When the (110) surface plane of Cu2FeSiSe4 [I-42m] (top layer Se, then 2 Cu, from the bulk band edges) is calculated with DFT-r2SCAN, the CBM depth below vacuum is 4.84 eV. When Nb2O5 (phase not stated) is measured, the electron affinity is 4.25 eV. We ran DFT-HSE06 on the (001) surface of Nb2O5 [C2] (ending in O over Nb, from the bulk band edges) and found that its CBM depth below vacuum is 6.45 eV. We ran DFT-HSE06 on the (112) surface plane of Sr5Sb3F [I4/mcm] (top layer half a layer of Sr2F2, then Sr, from the bulk band edges) and found that its CBM depth below vacuum is 1.39 eV. When the (100) surface of BaAl2Te4 [P4/nbm] (ending in 2 Te over BaAl2, from the bulk band edges) is calculated with DFT-HSE06, the CBM depth below vacuum is 3.66 eV. When the (10-1) surface plane of Sr2ZnAsN [P21/m] (top layer As, then Sr, from the bulk band edges) is calculated with DFT-HSE06, the CBM depth below vacuum is 2.11 eV. We ran DFT-HSE06 on the (010) surface of Ca3TeO6 [P21/c] (ending in O over O and CaO, from the bulk band edges) and found that its CBM depth below vacuum is 2.06 eV. When the (01-12) surface plane of Ba2SrWO6 [R-3] (top layer O, then 2 Ba, from the bulk band edges) is calculated with DFT-HSE06, the CBM depth below vacuum is 0.61 eV. We ran DFT-HSE06 on the (20-1) surface of Y2Si9B36C [Cm] (ending in half a plane of Y over Si3B3C, from the bulk band edges) and found that its CBM depth below vacuum is 3.41 eV.